First-principles data

| compound | space group | system | functional | remark | result | experiment |
|---|---|---|---|---|---|---|
| In2S3 | R-3c | +1.5% shear strain between [0001] and [1-100] | LDA | - | calculated smallest direct gap 0.607 eV | unstrained In2S3 (β, I41/amd): smallest direct gap 2.03 eV (300 K, optical) |
| YScCSe | P-3m1, trigonal | - | PET-MAD-S 1.6 (machine-learned potential) | - | energy of formation -1.4 eV per atom | - |
| Cs2SrF4 | I4/mmm | - | rev-vdW-DF2 | doubtful | hole mass (harmonic mean over directions) 4.717 m_e | - |
| YRu2P2 | I4/mmm | - | PET-OMat-S (machine-learned potential) | without LO-TO splitting | top optical phonon 410 cm⁻¹ | - |